With WC, we obtain for K3BAsP (space group Cc) an E<sub>f</sub> of -0.35 eV atom⁻¹.
With DFT-PBEsol, we obtain for K2RbIrH6 (space group Fm-3m) an E<sub>f</sub> of -0.39 eV atom⁻¹.
With r2SCAN+D3(BJ)-ATM, we obtain for AgCd<sub>2</sub>AlTe<sub>4</sub> (space group I-42m) (remark: doubtful: it includes the strain energy of another functional's geometry) an E<sub>f</sub> of -0.47 eV atom⁻¹.
Calculations on CdNbNi<sub>2</sub> (space group P4/mmm) with r2SCAN+rVV10 yield an E<sub>f</sub> of -0.05 eV atom⁻¹.
With DFT-PBEsol, we obtain for Sc<sub>2</sub>SnSe<sub>4</sub> (space group C2/m) an E<sub>f</sub> of -1.32 eV atom⁻¹.
With DFT-PBEsol, we obtain for cubic K2SiH6 (space group Fm-3m) an E<sub>f</sub> of -0.23 eV atom⁻¹.
With PET-OMat-S (machine-learned potential), we obtain for Cd4Zn3S7 (space group R3m) an E<sub>f</sub> of -0.69 eV atom⁻¹.
With DFT-HSE06, we obtain for CdSn<sub>3</sub>S<sub>4</sub> (space group P4/mmm) an E<sub>f</sub> of -0.41 eV atom⁻¹.